Calculated properties

Crystal  Symmetry  System  Functional  Remark  Result
AlRuMo(110) slab  I4mm, No. 107  6.2 Å film  BEEF-vdW  -  density of states within about 0.2 eV of the Fermi energy 0.671 states/eV per atom
TaTi2  -  (10-11) film, about 9 Å thick, with Sc for the outermost Ti  N12-SX  -  density of states within about 0.2 eV of the Fermi energy 0.840 states/eV per atom
CuAuPt2(11-20) slab  P63/mmc, No. 194  6.9 Å film  GGA-PBEsol  doubtful  density of states within about 0.2 eV of the Fermi energy 0.691 states/eV per atom
MoW2Nb2(110) slab  Fmm2, No. 42  5.2 Å film  r²SCAN  -  density of states within about 0.2 eV of the Fermi energy 1.048 states/eV per atom
In2Ti4Hf2C(101) slab  I4/mmm, No. 139  9.8 Å film  GGA-PBEsol  -  density of states within about 0.2 eV of the Fermi energy 1.266 states/eV per atom
Tl2Ag2USe4(010) slab  C2/m, No. 12  6.3 Å film  DFT-LDA  -  density of states within about 0.2 eV of the Fermi energy 0.401 states/eV per atom; degree of spin polarisation around E_F 33.86 %; largest local magnetic moment (spin contribution) 0.586 μB
In5N2As2Sb  Cm, No. 8  -  SOGGA  -  density of states within about 0.2 eV of the Fermi energy 0.124 states/eV per atom
Sr4Ag  Fdd2  (110) surface, 10.4 Å film  r²SCAN  -  density of states within about 0.2 eV of the Fermi energy 0.955 states/eV per atom
GaCuNiLa(11-20) slab  R3m, No. 160  8.4 Å film  HSE12s  -  density of states within about 0.2 eV of the Fermi energy 0.633 states/eV per atom
Hf3ZrC2Sn2  P3m1, No. 156  -  r²SCAN  -  density of states within about 0.2 eV of the Fermi energy 0.363 states/eV per atom
Al3Ti2(100) slab  I4/mmm, No. 139  5.6 Å film  GGA-PBEsol  -  density of states within about 0.2 eV of the Fermi energy 0.898 states/eV per atom
CoTa(10-10) slab  P63/mmc, No. 194  12.9 Å film  r2SCAN+rVV10  -  density of states within about 0.2 eV of the Fermi energy 1.198 states/eV per atom
Ni4LaGe2(101) slab  I4/mcm, No. 140  10.5 Å film  GGA-PBEsol  -  density of states within about 0.2 eV of the Fermi energy 0.716 states/eV per atom
ScAgGa  P-62m  (10-10) surface, 6.4 Å film  GGA-PBEsol  -  density of states within about 0.2 eV of the Fermi energy 0.969 states/eV per atom
Sr2NiCu3Si2  P3m1  (11-20) surface, 4.1 Å film  WC  -  density of states within about 0.2 eV of the Fermi energy 0.590 states/eV per atom
TaMo2B2  P4/mbm  (100) surface, 6.1 Å film  GGA-PBEsol  -  density of states within about 0.2 eV of the Fermi energy 0.739 states/eV per atom
In2Ba3Ge2(100) slab  Immm, No. 71  11.2 Å film  WC  -  density of states within about 0.2 eV of the Fermi energy 0.996 states/eV per atom
InPt5  C2/m, No. 12  -  r²SCAN  -  density of states within about 0.2 eV of the Fermi energy 0.871 states/eV per atom
SnSc3O  P4/mbm, No. 127  -  GGA-PBEsol  -  density of states within about 0.2 eV of the Fermi energy 0.874 states/eV per atom; G_H 40.51 GPa; Young's modulus (Voigt–Reuss–Hill average) 107.7 GPa; stiffness matrix element C11 185.1 GPa; stiffness matrix element C12 67.32 GPa; stiffness matrix element C13 87.16 GPa
Zn3Y(001) slab  Pnma, No. 62  14.9 Å film  BEEF-vdW  -  density of states within about 0.2 eV of the Fermi energy 0.634 states/eV per atom
YRh2Bi2  Pmmn  (010) surface, 7.1 Å film  GGA-PBEsol  -  density of states within about 0.2 eV of the Fermi energy 0.743 states/eV per atom
IrLa(10-10) slab  P63/mmc, No. 194  11.5 Å film  GGA-PBEsol  -  density of states within about 0.2 eV of the Fermi energy 0.526 states/eV per atom
Ti2Nb5Mo  I4/mmm  (100) surface, 6.8 Å film  HSE  -  density of states within about 0.2 eV of the Fermi energy 0.847 states/eV per atom
Hf2ZrNbN4  P-6m2  (11-20) surface, 6.2 Å film  GGA-PBEsol  -  density of states within about 0.2 eV of the Fermi energy 0.523 states/eV per atom
MgGa2Al2  I4/mmm  (100) surface, 6.2 Å film  HISS  -  density of states within about 0.2 eV of the Fermi energy 0.300 states/eV per atom
NiPd2F8(100) slab  C2/m, No. 12  13.4 Å film  SOGGA  not the ground state; doubtful: the run may have ended in a false, metastable or unconverged electronic or spin state  density of states within about 0.2 eV of the Fermi energy 0.457 states/eV per atom; degree of spin polarisation around E_F -8.62 %; largest local magnetic moment (spin contribution) 0.915 μB
BiHfMg  P4/nmm, No. 129  -  GGA-PBEsol  -  density of states within about 0.2 eV of the Fermi energy 0.310 states/eV per atom; G_H 35.52 GPa; Young's modulus (Voigt–Reuss–Hill average) 91.04 GPa; stiffness matrix element C11 113.3 GPa; stiffness matrix element C12 57.48 GPa; stiffness matrix element C13 36.84 GPa
Ti2Zr2C3(001) slab  C2/m, No. 12  5.3 Å film  r²SCAN  -  density of states within about 0.2 eV of the Fermi energy 0.876 states/eV per atom
body-centered cubic vanadium(10-11) slab  -  10.2 Å film  rev-vdW-DF2  -  density of states within about 0.2 eV of the Fermi energy 1.669 states/eV per atom
Ag2W3(110) slab  C2/m, No. 12  8.4 Å film  GGA-PBEsol  -  density of states within about 0.2 eV of the Fermi energy 0.925 states/eV per atom
AuRhMg2(110) slab  P4/mmm, No. 123  6.9 Å film  HSE  -  density of states within about 0.2 eV of the Fermi energy 0.336 states/eV per atom
Co2NiSe4(010) slab  C2/m, No. 12  5.3 Å film  optPBE-vdW  -  density of states within about 0.2 eV of the Fermi energy 0.620 states/eV per atom; degree of spin polarisation around E_F -18.00 %; largest local magnetic moment (spin contribution) 0.590 μB